[DFT (PBEsol)] SnSi2O6 (No. 15), neutral Sn vacancy defect, simulation box of 36 atoms (remark: doubtful): highest spin magnetic moment among all atomic sites = 0.801 μ_B
[WC] TaNbC2 (No. 166), (11-20) surface plane, slab thickness = 6.3 Å: density of states within about 0.2 eV of the Fermi energy = 0.416 states/eV per atom
[PET-OMat-S (machine-learned potential)] PtAg3Cu4 (No. 160): minimum optical phonon frequency ω_min at the Γ point (imaginary modes negative) = 29.13 cm^-1
[DFT (PBE)] Co, (0001) film, about 14 Å thick, with Fe for the outermost Co: density of states within about 0.2 eV of the Fermi energy = 1.105 states/eV per atom, degree of spin polarisation around E_F = -63.25 %, highest spin magnetic moment among all atomic sites = 2.547 μ_B